Calculated properties

We ran DFT-r2SCAN on a pair of substitutional manganese (replacing copper) and interstitial hydrogen atoms in copper (space group No. 225) (108-site supercell, pair separation 1.80 Å, 3 common host neighbors, H coordinated by 3 Cu) and found that its excess relaxation volume of the pair over the two separated defects combined is 1.0 Å3, its max. displacement of a matrix atom is 0.13 Å, its Bader charge on Mn is 0.76 e, its minimum Mn-Cu distance is 2.53 Å, its off-centre shift of manganese relative to its lattice site is 0.04 Å and its Bader charge on H is -0.33 e. We ran DFT-r2SCAN on the Ru-H pair (Ru on Al's site and interstitial H) in Al (space group Fm-3m) (108-site supercell, 3.33 Å apart, sharing 2 host neighbours, H beside 4 Al) and found that its excess relaxation volume of the pair over the two separated defects combined is -0.2 Å3, its max. displacement of a matrix atom is 0.14 Å, its Bader charge on Ru is -3.20 e, its minimum Ru-Al distance is 2.73 Å, its off-centre shift of ruthenium relative to its lattice site is 0.01 Å and its Bader charge on H is -1.16 e.